DFT results

| Formula | System | Method | Remark | Magnitude of the in-plane cation–anion polar displacement at the film center [angstrom] | Absolute value of the out-of-plane polar displacement u_OOP (cations relative to anions, slab centre) [angstrom] |
|---|---|---|---|---|---|
| slab model of the tetragonal ZrO₂ (110) surface (P42/nmc, free-standing, 8 cation layers) | each surface loses 2 O per 26 Å² cell and gains 2 F per O lost, hkl referred to a 3.6 × 3.6 × 5.2 Å cell | r²SCAN+rVV10 | not checked against measurements; it may have no barrier to the lower form; only metastable | 0.021 | 0.000 |